Simulation summary

With DD-PBE0 on HSE06 geometries, we obtain for the Ru_i defect in 4H-SiC (4H polytype, charge +1, spin 1/2, about Cs symmetry, nucleus: Si with 4 C at 1.86 to 1.93 Å and 1 Ru at 2.63 Å, 2.63 Å from the atom with the most spin) a net spin within the atom's Voronoi cell of 0.009 electrons.
With r2SCAN on HSE06 geometries, we obtain for the Pb_Hf defect in monoclinic HfO2 in #14 (charge +1, spin 1/2, about C1 symmetry, nucleus: O with 3 Hf at 2.05 to 2.13 Å, 2.66 Å from the atom with the most spin) a net spin within the atom's Voronoi cell of 0.061 electrons.